DFT results

Crystal  Space group  Theory  Average distance from the I site to its first coordination shell [Å]
barium lanthanum bismuth iodide BaLaBiI$_{8}$  C2, No. 5  DFT-PBEsol  3.597